First-principles data

When V$_{\mathrm{O}}$ in Sr$_{3}$Ga$_{2}$O$_{6}$ (space group I4/mmm, No. 139) (site 8g at 0 0.5 0.08) is calculated with DD-RSH-CAM (remark: further charges may be stable), the transition level ε(+/2+) measured from the VBM is 3.71 eV, the transition level ε(+/2+) measured down from the CBM is 0.62 eV, the transition level ε(0/+) measured from the VBM is 3.83 eV and the transition level ε(0/+) measured down from the CBM is 0.50 eV. When V$_{\mathrm{Ge}}$ in BaRh$_{2}$Ge$_{4}$S$_{6}$ (space group Pbca, No. 61) (site 8c at 0.08 0.62 0.92) is calculated with r²SCAN with HSE06 band edges (remark: further charges may be stable), the transition level ε(2-/0) measured from the VBM is 1.37 eV and the transition level ε(2-/0) measured down from the CBM is 0.69 eV. We ran HSE on the O$_{\mathrm{i}}$-H$_{\mathrm{i}}$ associate in zinc-blende SiGe (an ordered alloy) and found that its transition level ε(-/+) measured from the VBM is 0.67 eV and its transition level ε(-/+) measured down from the CBM is 0.42 eV. When the V$_{\mathrm{N}}$-C$_{\mathrm{Si}}$ associate in β-trisilicon tetranitride is calculated with HSE (remark: C_Si–v_N can rearrange into a lower defect), the transition level ε(+/3+) measured from the VBM is 0.79 eV, the transition level ε(+/3+) measured down from the CBM is 4.98 eV, the transition level ε(0/+) measured from the VBM is 3.11 eV, the transition level ε(0/+) measured down from the CBM is 2.67 eV, the transition level ε(-/0) measured from the VBM is 3.66 eV and the transition level ε(-/0) measured down from the CBM is 2.12 eV. We ran r²SCAN+rVV10 with HSE06 band edges on Sn$_{\mathrm{As}}$ in InAsSe$_{3}$ (space group C2/m, No. 12) (remark: further charges may be stable) and found that its transition level ε(-/+) measured from the VBM is 0.41 eV and its transition level ε(-/+) measured down from the CBM is 0.47 eV. When Pm on Cu's site in LiCuCO3 (space group P21/c) is calculated with HSE (remark: 4f levels left out), the transition level ε(+/2+) measured from the VBM is 1.21 eV, the transition level ε(+/2+) measured down from the CBM is 2.35 eV, the transition level ε(0/+) measured from the VBM is 1.23 eV and the transition level ε(0/+) measured down from the CBM is 2.33 eV. We ran HSE on the N$_{\mathrm{O}}$-Al$_{\mathrm{Ga}}$ associate in β-gallia (remark: Al_Ga–N_O(+4) has rearranged away from the named sites; Al_Ga–N_O(+3) has rearranged away from the named sites; the host may rearrange around Al_Ga–N_O(+4)) and found that its transition level ε(3+/4+) measured from the VBM is 1.00 eV and its transition level ε(3+/4+) measured down from the CBM is 3.19 eV. We ran HSE on Sb$_{\mathrm{Sn}}$ in kesterite Cu$_{2}$BeSnSe$_{4}$ and found that its transition level ε(0/+) measured from the VBM is 0.59 eV, its transition level ε(0/+) measured down from the CBM is 0.61 eV, its transition level ε(-/0) measured from the VBM is 1.14 eV and its transition level ε(-/0) measured down from the CBM is 0.06 eV. When the P$_{\mathrm{Si}}$-La$_{\mathrm{Hf}}$ associate in hafnon (hafnium orthosilicate) is calculated with PBE0 (remark: La_Hf–P_Si(-4) has rearranged away from the named sites; some electrons of La_Hf–P_Si(-4) may be the host's own; La_Hf–P_Si(-4) may not be converged), the transition level ε(4-/2-) measured from the VBM is 7.20 eV. When F on S's site in Ag2In2Te3S (space group C2) is calculated with HSE (remark: further charges may be stable), the transition level ε(-/+) measured from the VBM is 1.01 eV and the transition level ε(-/+) measured down from the CBM is 0.05 eV. When Ni$_{\mathrm{Be}}$ in BeSiAsP (space group Cc, No. 9) is calculated with HSE, the transition level ε(-/0) measured from the VBM is 1.10 eV and the transition level ε(-/0) measured down from the CBM is 0.62 eV. We ran r²SCAN with HSE06 band edges on H$_{\mathrm{i}}$ in LaAs$_{2}$P$_{3}$ (space group P2$_{1}$/m, No. 11) and found that its transition level ε(0/+) measured from the VBM is 0.07 eV and its transition level ε(0/+) measured down from the CBM is 0.02 eV.